First-principles data

[r2SCAN] Ti₂Mn₂IrPtAl₂ (P-4m2): Bader volume averaged over Ti sites = 9.2 Å3, Bader volume averaged over Mn sites = 13.9 Å3, Bader volume averaged over Ir sites = 26.6 Å3, Bader volume averaged over Pt sites = 26.7 Å3, Bader volume averaged over Al sites = 6.4 Å3
[r2SCAN] MnNiPd2 (I4/mmm): total magnetic moment per atom = 0.00 μ_B/atom
[r2SCAN] CaPbMo2O8 (P-3m1): VB1–VB2 splitting = 0.37 eV
[r2SCAN+rVV10] SrCaAg₂Bi₂ (P-3m1): Ca NQCC (absolute value) = 0.313 MHz, highest pure quadrupole resonance frequency of calcium = 0.067 MHz, Vzz at the Ag nucleus = 11.3 ×10²¹ V/m², EFG asymmetry parameter η at the Ag site = 0.00, Vzz at the Bi nucleus = -26.3 ×10²¹ V/m², EFG asymmetry parameter η at the Bi site = 0.00
[r2SCAN] YZrAg (Cmcm): Vzz at the Y nucleus = -4.22 ×10²¹ V/m², EFG asymmetry parameter η at the Y site = 0.88, Vzz at the Zr nucleus = -5.66 ×10²¹ V/m², EFG asymmetry parameter η at the Zr site = 0.96, Zr NQCC (absolute value) = 24.1 MHz, highest pure quadrupole resonance frequency of zirconium = 6.41 MHz
[r2SCAN+rVV10 shifted to the HSE06 gap] C₂₀H₂₄CuN₂O₄ (P-1): direct-transition absorption onset at α = 1 × 10⁴ cm⁻¹ = 4.37 eV, calculated absorption onset relative to the band gap = 0.59 eV, direct-transition absorption onset at α = 10 × 10⁴ cm⁻¹ = 4.57 eV, direct absorption coefficient at 589 nm = 0.00 per μm, limiting efficiency of a 0.5-micrometre-thick solar cell based on the direct absorption spectrum = 0.0 %
[r2SCAN+U] NiSbBO₅ (C2/c): calculated VBM–CBM gap = 3.43 eV
[r2SCAN] Ca₂PtAlO₆ (P2₁/c): 11 component of the elastic stiffness tensor in Voigt notation = 287 GPa, 12 component of the elastic stiffness tensor in Voigt notation = 140 GPa, 13 component of the elastic stiffness tensor in Voigt notation = 134 GPa, 22 component of the elastic stiffness tensor in Voigt notation = 290 GPa, 23 component of the elastic stiffness tensor in Voigt notation = 132 GPa, 33 component of the elastic stiffness tensor in Voigt notation = 309 GPa
[r2SCAN+rVV10] In6GaBi4 (P-6m2): E_form = 0.11 eV atom⁻¹
[r2SCAN] tetragonal Zr₂Cu: shear modulus μ = 48.2 GPa, E-modulus = 127 GPa, transverse contraction ratio = 0.32, calculated density = 7.05 g/cm³, hydrostatic bulk modulus = 114 GPa, universal elastic anisotropy index = 0.56
[r2SCAN+U] CoZrSbO₆ (P4₂nm): number of 3d electrons per cobalt atom in filled states = 6.7, centroid of the occupied Co 3d PDOS (E_VBM = 0) = -4.94 eV, number of 4d electrons per zirconium atom in filled states = 1.7, centroid of the occupied Zr 4d PDOS (E_VBM = 0) = -3.47 eV, number of 5s electrons per antimony atom in filled states = 0.7, centroid of the occupied Sb 5s PDOS (E_VBM = 0) = -8.18 eV
[r2SCAN] V₆NiSi (Pm-3): volume = 12.7 Å³/atom
[r2SCAN] ScCrRh6 (P4/mmm): volume = 14.2 Å³/atom
[r2SCAN+rVV10] Sr₂CaScSe₄ (P2/m): μ_0M_s = 0.010 T, Fermi-level spin polarization = 10 %
[r2SCAN] RbIF₄ (C2/c): mean net atomic charge of Rb from Bader analysis = 0.93 e, mean net atomic charge of I from Bader analysis = 1.89 e, mean net atomic charge of F from Bader analysis = -0.70 e
[r2SCAN] Mg₂Rh₅B₄ (Fmmm): mean net atomic charge of Mg from Bader analysis = 1.66 e, mean net atomic charge of Rh from Bader analysis = -0.64 e, mean net atomic charge of B from Bader analysis = -0.03 e
[r2SCAN] Ta2VCr3 (R-3m): Drude plasma frequency = 4.49 eV, Fermi-surface rms average of vF = 4.41 ×10⁵ m/s, resistivity–mean free path product (ρλ) = 11.1 ×10⁻¹⁶ Ω m², lowest plasma frequency ωp = 4.36 eV, ħω_p (max) = 4.56 eV, ρλ product along the best axis = 11.0 ×10⁻¹⁶ Ω m²
[r2SCAN] Sc₃Ni₄Ge₂Si₂ (Immm): ε2^inter(3 eV) = 15, ε2^inter(5 eV) = 8.9
[r2SCAN] Ca₆AgZn (I4/mmm) (remark: metallic, and in good metals electrons carry most of the heat): bulk modulus divided by modulus of rigidity = 1.74, compressional wave velocity = 4.07 km s⁻¹, transverse elastic wave velocity vt = 2.32 km s⁻¹, average elastic wave velocity vm = 2.58 km s⁻¹, Debye temperature = 238 K, amorphous limit of the lattice thermal conductivity = 0.47 W/m·K
[r2SCAN] ScZrFe₁₀ (Pmmm): magnetic moment at the Sc site = -0.51 Bohr magnetons, magnetic moment at the Zr site = -0.67 Bohr magnetons
[r2SCAN+rVV10] C₂H₅N₂Cl (Cmc2₁): calculated VBM–CBM gap = 5.26 eV
[r2SCAN] HfRh₅Zn₄ (P4/mmm): C_abs/V of a small sphere in water (400–700 nm) = 17 μm²/μm³, C_abs/V of a small sphere in water (700–1350 nm) = 6.7 μm²/μm³
[r2SCAN] NbNi₄Zn (F-43m): unscreened plasma energy of the conduction electrons = 3.23 eV, lowest plasmon energy = 15.34 eV, −Re(ε)/Im(ε) at a wavelength of 633 nm = 0.10, total solar absorptance of an opaque surface = 35 %, visible light transmission (VLT) through a 10 nm film = 18 %, average interband ε₂ between 800 and 2500 nm = 61
[r2SCAN] TaNbCrMn (P4mm): electronic density of states at the Fermi level N(EF) = 0.46 per eV per atom
[r2SCAN] tetragonal TiRh: Vzz at the Ti nucleus = -0.34 ×10²¹ V/m², EFG asymmetry parameter η at the Ti site = 0.00, Ti NQCC (absolute value) = 2.06 MHz, highest pure quadrupole resonance frequency of titanium = 0.441 MHz, Vzz at the Rh nucleus = 3.63 ×10²¹ V/m², EFG asymmetry parameter η at the Rh site = 0.00
[r2SCAN] cubic trivanadium silicide: shortest V–V distance = 2.34 angstrom, nearest-neighbour V–Si distance = 2.61 angstrom
[HSE06] NaZnSb (P4/nmm): calculated VBM–CBM gap = 0.08 eV
[r2SCAN] Cu₂Te₂O₅Cl₂ (P-4): E_form = -0.95 eV atom⁻¹
[r2SCAN] SrRh2Zn (R-3m): average interband ε₂ between 800 and 2500 nm = 37
[r2SCAN] Ce₃Pd₂₀Si₆ (Fm-3m): E_form = -0.80 eV atom⁻¹
[r2SCAN] Y₂MgHfN (P4/mmm): Drude plasma frequency = 3.40 eV, Fermi-surface rms average of vF = 3.41 ×10⁵ m/s, resistivity–mean free path product (ρλ) = 15.3 ×10⁻¹⁶ Ω m², lowest plasma frequency ωp = 3.35 eV, ħω_p (max) = 3.43 eV, ρλ product along the best axis = 15.1 ×10⁻¹⁶ Ω m²
[r2SCAN+rVV10] BaCaBi (P4/nmm): Ca NQCC (absolute value) = 0.892 MHz, highest pure quadrupole resonance frequency of calcium = 0.191 MHz, Vzz at the Bi nucleus = 13.1 ×10²¹ V/m², EFG asymmetry parameter η at the Bi site = 0.00, Bi NQCC (absolute value) = 133 MHz, highest pure quadrupole resonance frequency of bismuth = 22.2 MHz